First-principles data

When Ni2SbAsO8 (space group Imm2) is calculated with LDA, the total magnetic moment per atom is 0.16 μ_B/atom.